Calculated properties

r2SCAN gives Ba3Si(BF4)4F6 in P1 a bulk modulus B of 43 GPa. r2SCAN+rVV10 gives MoVTi2Te5 in #12 a largest site-resolved magnetic moment of 2.39 Bohr magnetons, a saturation magnetization of 0.00 T and a magnitude of the spin polarization at the Fermi level of 0.00 %. r2SCAN predicts that FeSiP in #129 has a G of 76 GPa and a Young's modulus (Y) of 196 GPa. r2SCAN predicts that the (01-12) surface of MgSiF6 in R-3 has a valence band maximum below the vacuum level of 10.13 eV.